Computed values

Crystal & Case & Method & Remark & Result \\
\hline
a free-standing (112) film of 8 cation layers cut from tetragonal (P42/nmc) ZrO2 & indexed on a 3.6 × 3.6 × 5.2 Å cell, with 3 HCl taken up on each face per 37 Å² cell & r2SCAN+rVV10 & not checked against measurements; it may have no barrier to the lower form; only metastable & surface energy (mean of both faces, relative to the crystal and free HCl at 0 K) -0.41 J m⁻²; E − E$_{ref}$ (ref.: bulk monoclinic P21/c with isolated HCl at 0 K) -56.2 meV per cation; [E(slab + n HCl) − E(bare slab) − n E(HCl)]/n -1.806 eV; excess energy over the most stable geometry identified for the same slab 13 meV per cation \\
free-standing (010) slab of monoclinic (P21/c) Hf$_{0.5}$Zr$_{0.5}$O$_{2}$ with 6 cation layers & alternating planes of hafnium and zirconium, subjected to a biaxial strain of -3%, pristine surfaces & one-shot HSE06 on r2SCAN+rVV10 orbitals and geometries & not checked against measurements & surface energy (mean of both faces, relative to the equally strained crystal) 1.32 J m⁻²; E − E$_{bulk}$(monoclinic P21/c, unstrained) 409.4 meV per cation; excess energy of the equally strained parent bulk over the zero-strain bulk monoclinic polymorph (P21/c) 65.0 meV per cation \\
vacuum-separated HfO$_{2}$ (101) slab containing 8 cation planes and constructed from the non-centrosymmetric orthorhombic structure (space group Pca2_1) & P ∥ c, 1 H$_{2}$O(ads) per face and 1 H⁺ transferred (+ face → − face) per 36 Å² cell & PBEsol on r2SCAN+rVV10 geometries & not checked against measurements & surface energy (mean of both faces, relative to the crystal and free H2O at 0 K) 0.86 J m⁻²; E − E$_{ref}$ (ref.: bulk monoclinic P21/c with isolated H$_{2}$O at 0 K) 304.9 meV per cation; parent-crystal ΔE vs. bulk monoclinic (P21/c) 60.0 meV per cation; ΔE$_{ads}$ per cell for H$_{2}$O on the clean film (negative for exothermic adsorption) -5.031 eV \\